Computed values

Task: estimate the AM05 result for the neutral S_Se defect in a sheet of Ga2SeS (48 atoms per supercell, pure elements as reference) (remark: doubtful: it includes the strain energy of another functional's geometry).
Answer: E_form -0.08 eV

Q: What does DFT (PBE) give for the (100) surface plane of W2Ti (space group C2/m) (d_slab = 7.8 Å)?
A: The density of states within about 0.2 eV of the Fermi energy is 1.166 states/eV per atom.

Task: estimate the DFT (PBEsol) result for the (101) surface plane of GaTh2 (space group I4/mcm) (d_slab = 9.1 Å).
Answer: surface energy σ 1.38 J/m2

Task: estimate the DFT (PBE) result for the (101) surface plane of diplatinum silicide (Pt2Si) (space group I4/mmm) (d_slab = 9.9 Å).
Answer: E_vac − E_F 4.94 eV
Experiment gives Pt2Si (I4/mmm) a work function of 5.6 eV.

Q: What does DFT (PBEsol) give for N substituting for O (2-fold site) in CrZrO3 (space group Pnma) (8.33% N) (remark: not the ground state)?
A: The net magnetic moment of the simulation cell (spin only) is 13 μ_B and the maximum local spin moment is 2.745 μ_B.

Q: What does DFT (LDA) give for the (010) surface plane of TiZrSi2 (space group Pmc21) (d_slab = 10.3 Å)?
A: The E_vac − E_F is 3.66 eV.

Q: What does r²SCAN+rVV10 give for a 2D sheet of 1T-chromium ditelluride (2-layer)?
A: The E_vac − E_F is 5.51 eV.

Q: What does MACE-MPA-0 (machine-learned potential) give for Al3ScGa2B2N8 (space group Cm)?
A: The E_f is -0.98 eV per atom.